Computed values

clean 2×1-reconstructed Si(001) surface, band of the rock of CH3 bonded to Si (mixed with the wag of SiH2 bonded to C and Ge; 2 modes per cell) at the reacting site after the step SiH3CH3(g) → SiH2CH3* + H* (at neighbouring atoms of two dimers in one row (bare Ge and bare Ge)), 2.4 nm² surface cell | PBEsol (remark: the product may have lower forms) | ω<sub>harm</sub> (intensity-weighted mean): 814 cm⁻¹
a-SiO<sub>2</sub> with 4.1 surface OH sites per nm², band of the O-H stretch of hydrogen-bonded OH bonded to Si (the highest in wavenumber of 3 such; one mode per cell) at the reacting site before the step O-H* + SiMe3Cl → O-SiMe3* + HCl, 1.5 nm² surface cell | rev-vdW-DF2 (remark: such values missed their lab check in r2SCAN+rVV10; one small patch, and a learned potential made the glass) | harmonic frequency: 3518 cm⁻¹